Calculated properties

Crystal & Symmetry & expt. & Theory & Result \\
\hline
LiHCO₃·H₂O & P1 & - & DFT-r2SCAN & calculated bandgap energy 6.58 eV \\
NaCrF₄ & P2₁/c & - & r2SCAN+U & ΔEf -3.07 eV atom⁻¹ \\
CsCo2F7 & P2/c & - & r2SCAN+U & atomic volume 14.8 Å³/atom \\
Zr₂Mn₃P & P6₃/mmc & - & DFT-r2SCAN & maximum local moment m_max 3.02 μB; saturation magnetic polarisation Js 0.00 T; absolute value of the spin polarization at EF 0.0 %; ferromagnetic stabilization energy relative to the lowest competing magnetic order -63 meV per magnetic atom \\
HBO2 & P212121 & HBO2 (phase not stated): density = 1.79 g/cm³ & DFT-r2SCAN & density 2.58 g cm⁻³; ΔE vs. competing phases 34 meV per atom; atomization energy per atom 5.53 eV atom⁻¹ \\
C₄H₄N₂Br₂ & P-1 & - & r2SCAN+D4 & ΔEf 0.03 eV atom⁻¹ \\
BaRuOsO₆ & P312 & - & DFT-r2SCAN & atomic volume 15.1 Å³/atom \\
stephanite (Ag₅SbS₄) & - & - & r2SCAN+rVV10 & net magnetic moment μ 0.00 μB/atom \\
La₂OCl₄ & P2₁/m & - & r2SCAN+rVV10 & net magnetic moment μ 0.00 μB/atom \\
BaCdO₂ & Pnma & - & DD-r2SCANH with spin-orbit coupling & offset of the lowest direct gap above the band gap computed with DD-r²SCANH 0.11 eV \\
Lu₂HfO₅ & Cmcm & - & DFT-r2SCAN & bulk modulus K 163 GPa \\
TaOsP & Pnma & - & DFT-PBE & atomic volume 14.4 Å³/atom \\
Th2S3-type Ti₂O₃ & Pnma & Ti2O3 (R-3c): shear modulus = 94.5 GPa & DFT-r2SCAN & elastic shear modulus 162 GPa; modulus of elasticity in tension 403 GPa \\
Lu₃BO₆ & Cmc2₁ & - & DFT-r2SCAN & atomic volume 11.5 Å³/atom \\
KEuTi₂O₆ & Cm & - & DFT-r2SCAN & ΔEf -3.11 eV atom⁻¹ \\
RbMn₂CuAs₂ & P4/nmm & - & DFT-r2SCAN & ΔEf -0.42 eV atom⁻¹ \\
LuCrSe₃ & Fddd & - & r2SCAN+rVV10 & atomic volume 23.5 Å³/atom \\
Rb₄Tl₄ZnTe₅ & I-4 & - & r2SCAN+rVV10 & density 5.23 g cm⁻³; ΔE vs. competing phases 104 meV per atom; atomization energy per atom 2.60 eV atom⁻¹ \\
TlLuZrS6 & Pmmm & - & DFT-HSE06 & calculated bandgap energy 0.90 eV \\
ScHfTi₂N₅ & Cm & - & an optimally tuned hybrid (PBE-based) & tuned short-range Fock exchange fraction α 13.2 %; quadratic spread of the Wannier function used to tune the functional 1.92 Å² \\
K2NaAlH5 & Cm & - & DFT-HSE06 & calculated bandgap energy 0.22 eV \\
WReNi2Ir2 & P21/m & - & DFT-r2SCAN & net magnetic moment μ 0.00 μB/atom \\
Li₄Mo₃O₁₁ & C2 & - & DFT-HSE06 & calculated smallest valence-to-conduction band separation at the same k-point 5.50 eV \\
MgB₄N₄ & P-3m1 & - & DFT-PBE & ΔEf -0.75 eV atom⁻¹ \\